Simulation summary

According to r²SCAN+rVV10, the reaction S-S + H2O → S-OH + H-S of one molecule with one S-S bond in glassy GeS₂ (at one 2.06 Å bond picked for a low transition state, with the attacked S bonded to 1 S and 1 Ge, and the leaving S to 1 S and 1 Ge at an angle of 106° to the bond, before the molecule comes) (remark: a learned potential made the glass) has a q_Bader(attacked S) of -0.31 e and a leaving S Bader charge of -0.32 e.